Simulation summary

A (001)-oriented surface of BeCsF3 (P2_12_12_1, No. 19) (12.9 Å thin film) was studied in HSE06 hybrid DFT, where its electron affinity equals 0.47 eV.
A neutral S monovacancy in a sheet of HfSSe (36-atom supercell, elemental reference states) was studied in SevenNet-0 (machine-learned potential), where its E_form equals 2.30 eV.
Sb substituting for Ge (site 4 of 7) in SnGe5 (Pmm2) (1 in 20) was studied in SevenNet-l3i5 (machine-learned potential), where its energy of substitution equals 0.32 eV.
Within GGA-PBEsol, a (001)-oriented surface of Ni2Pt2CoMn (P2/m, No. 10) (12.7 Å thin film) is found to have a work function of 5.12 eV.
BiBa2SbO6 (C2/m, No. 12) was studied in r²SCAN+rVV10 (remark: doubtful: it includes the strain energy of another functional's geometry), where its heat of formation equals -2.37 eV per atom.
Within r²SCAN+D3(BJ), Bi2Ga3SbSe6Te3 (P31m, No. 157) is found to have a mean atomic volume of 26.6 Å³/atom.
P substituting for N (site 3 of 3) in Nb2W5C2N5 (P-6m2) (6.67% P) was studied in r2SCAN meta-GGA, where its D(E) averaged from about 0.4 eV below to about 0.4 eV above EF equals 0.323 states/eV per atom.
Within r²SCAN+SOC, a neutral W monovacancy (site 1 of 3) in W3VCN3 (P3m1, No. 156) (32 atoms per supercell) is found to have a D(E) averaged from about 0.4 eV below to about 0.4 eV above EF of 0.368 states/eV per atom.
The (010) surface of LaCrOSe2 (C2/m) (7.7 Å film) was studied in HSE06 hybrid DFT, where its E_vac − E_VBM equals 3.97 eV.
A (001)-oriented surface of CuZrHfSi4 (Cmcm, No. 63) (5.5 Å thin film) was studied in GGA-PBEsol, where its calculated VBM–CBM gap equals 0.00 eV.
Within HSEsol, a (010)-oriented surface of NiCo2AgF8 (Cmmm, No. 65) (10.2 Å thin film) (remark: not the ground state) is found to have a net magnetization of 0.75 μ_B/atom.
Within DFT-LDA, the (001) surface of LiCaAs (Pnma) (15.7 Å film) is found to have an E_vac − E_VBM of 2.86 eV.
Within r2SCAN meta-GGA, Co2Ga3Sn (Fmm2) is found to have a heat of formation of -0.08 eV per atom.
Within N12, Ag2Au4Pd5 (P-1, No. 2) (remark: doubtful: it includes the strain energy of another functional's geometry) is found to have a heat of formation of -0.11 eV per atom.
Within r2SCAN meta-GGA, Al3Cu3Ti2 (Pmmm, No. 47) is found to have a D(E) averaged from about 0.4 eV below to about 0.4 eV above EF of 0.686 states/eV per atom.
The (110) surface of BaVSn2F8 (P-1) (10.4 Å film) was studied in r2SCAN meta-GGA (remark: doubtful: the k-mesh, or the interpolation on it, may be too coarse), where its net magnetization equals 0.21 μ_B/atom.